formula, system, functional, remark, result
cubic O3Sc2, palladium interstitial, r2SCAN with HSE06 band edges, a further charge may be stable; a lower state may be missing, most positive thermodynamically stable charge state 4 e; lowest charge state that is stable 0.00 e
amorphous InGaZnO4 (cooled at 270 K/ps), "O atom (bonded to 2 In and 2 Zn; 3.48 Å from the defect) at interstitial H (charge +1; as a hydroxyl; nearest metals Zn at 2.6 Å, In at 2.6 Å, In at 2.7 Å, Zn at 2.9 Å and Ga at 3.2 Å)", r2SCAN, "not checked against measurements; a learned potential made the glass; includes a lasting rearrangement of the glass; without the cell's charged background, about 0.2 eV higher per unit of positive charge; with the core hole its sign may differ", initial-state O 1s binding energy relative to the average for oxygen in the defect-free film 0.28 eV; initial-state chemical shift of the O 1s XPS binding energy from the same atom's defect-free value 0.20 eV
α-cristobalite SiO2(101) with 4.9 single silanols per nm², "N atom (bonded to 2 C and Mg; accepting an H bond from O; one of 4 alike) of intact adsorbed bis(N,N'-diisopropylacetamidinato)magnesium, coverage 0.61 per nm²", PBEsol ΔSCF on r2SCAN+rVV10 geometries, "its lab check passed, but had no case like this; at best metastable, as a reacted form is lower", "N 1s binding energy (referenced to the vacuum level of the adsorbate-free surface, calibrated to one measured line) 403.21 eV"
monoclinic HfO2, "tantalum substitutional on hafnium adjacent to a tin substitutional on hafnium, spin state with total moment 0 μB for defect charge -1 and 1 μB for defect charge -2, metastable form of the defect at charge -1", HISS, this method missed its lab check, (−/2−) level relative to the valence band maximum 5.47 eV; (−/2−) level's depth below the conduction band minimum 1.11 eV
beta-N4Si3, "silicon-on-nitrogen antisite adjacent to a germanium substitutional on silicon, charge +2, spin 1/2, on the N site with 3 Si at a mean 1.74 Å, about Cs symmetry, nucleus: Si with 4 N at 1.73 to 1.74 Å, 4.81 Å from the atom with the most spin, mean of 2 alike", HSE06, the isotropic part lacks core polarization, smallest-magnitude principal value of the ²⁹Si hyperfine tensor -13.6 MHz; intermediate-magnitude principal value of the ²⁹Si hyperfine tensor -13.8 MHz; largest-magnitude principal component of A(²⁹Si) -17.7 MHz
W(110) with a terrace F coverage of 0.9 nm⁻², "etch step *WOF + *F → WOF2(g) (the W is an adatom, and takes F from the terrace), 1.13 nm² surface cell", r2SCAN+rVV10, -, ZPE correction to Ea 0.00 eV
outward O diffusion at Ru(10-10), "O coverage 14.4 atoms/nm² (10 per cell), most weakly bound atom moving from its most stable subsurface site (depth ≤ 2.15 Å) to its most stable surface site, the rest staying adsorbed", BEEF-vdW + harmonic transition-state theory on rescaled rev-vdW-DF2 geometries and vibrations, not checked against measurements, base-10 logarithm of the rate constant in s⁻¹ at 200 °C 6.4; base-10 logarithm of the rate constant in s⁻¹ at 300 °C 7.6; base-10 logarithm of the rate constant in s⁻¹ at 400 °C 8.5
pristine AlN(10-10), "ordered monolayer of the alcohol C10H5F17O (R-OH → RO* + H*, R = 1H,1H,2H,2H-perfluorodecyl, H* on a surface anion)", r2SCAN+rVV10 on rev-vdW-DF2 geometries, "not checked against measurements; a small difference, which magnifies errors", "reaction energy ΔEr per molecule inserted into the monolayer (from 2.16 to 2.59 molecules/nm², negative if downhill) -3.8 eV; reaction energy ΔEr per molecule inserted into the monolayer (from 2.59 to 3.24 molecules/nm², negative if downhill) -3.6 eV"
Cl-terminated Si(100)-(2×1) (one Cl per dimer atom), "etch step (*O)(*Si)(*SiCl)SiCl + Cl2(g) → (*O)(*SiCl)SiCl2 + *SiCl (Cl2 breaking the Si-Si back bond; O inserted in one of its back bonds), 1.18 nm² surface cell", HSE06-D3(BJ)//r2SCAN+rVV10, "its k-points omit Γ, so the gap may be too wide", "calculated pre-reaction bandgap of the thin slab with surface states 2.16 eV; slab valence band maximum (VBM) including surface states, relative to vacuum, before reaction -6.58 eV; vacuum-aligned LUMO level of the starting slab -4.42 eV; calculated electronic gap of the thin product slab (surface states included, no gas-phase products present) 2.09 eV; highest occupied orbital energy ε_HOMO of the slab relative to E_vac (post-step, any volatile product removed) -6.54 eV; slab LUMO energy vs. vacuum after reaction, with any gas-phase product removed -4.45 eV"
amorphous Ga2O3 (a-Ga2O3), "Ga atom (bonded to 6 O; 3.70 Å from the defect) at interstitial H (charge -1; as H on metal; nearest metals Ga at 1.6 Å, Ga at 2.8 Å, Ga at 2.9 Å, Ga at 3.0 Å and Ga at 3.2 Å)", LAK on r2SCAN geometries, such values missed their lab check; a learned potential made the glass; usually not the lowest form at this charge, gallium-71 quadrupolar coupling C_Q -19.8 MHz
pristine Pt(111), "ordered monolayer of the sulfonic acid C4H10O3S (R-SO3H → RSO3* + ½ H2, R = butyl), packing density 5 molecules/nm², 1 per supercell", rev-vdW-DF2, includes a rearrangement of the surface, n(gauche) for the tail bonds 0 per cell; average number of bonds formed with the substrate 2 per molecule; average adsorbate–substrate bond length d(O–Pt) 2.19 Å
CH3NC(CH3)NC on Co(0001), -, rev-vdW-DF2, -, adsorbate net charge from Bader charge analysis -0.66 e; adsorption-induced work function shift Δφ for a surface area of 0.85 nm² per adsorbate -1.01 eV; top harmonic vibrational frequency of the adsorbed species 3067 cm⁻¹